Calculated properties

## BiSbO₃ [R3m, No. 160]
PBE results
calculated least direct gap: 3.00 eV

## AgCuSe (copper silver selenide) [C2/m, No. 12]
HSE06 results
calculated band gap: 0.00 eV

## LiTaF₆ (lithium hexafluorotantalate) [P4₂/m, No. 84]
HSE06 results
calculated band gap: 8.41 eV

## C14 Laves phase Os₂Lu
r²SCAN results
ratio of the density of states at the Fermi level to its mean on the fuller side: 1.27
mean density of states on the fuller side: 0.78 per eV per atom

## Gd4C2H2Se [R-3m]
r²SCAN results
formation energy: -0.89 eV per atom

## AcK₃Br₆ [P-6m2, No. 187]
r²SCAN0 results
calculated least direct gap: 5.68 eV
density: 3.62 g/cm³
energy above competing phases: 65 meV/atom

## CsAg3HgTe3 [Cmme]
r²SCAN+rVV10 results
volume: 29.9 Å³ per atom

## NbSiBr₆Cl₂ [C2/m, No. 12]
r²SCAN+rVV10 results
net magnetic moment: 0.00 μB per atom